[SCAN+rVV10] RuAgO3 (Pmmm): density of electronic states g(E) within roughly 0.4 eV on either side of the Fermi level = 0.535 states/eV per atom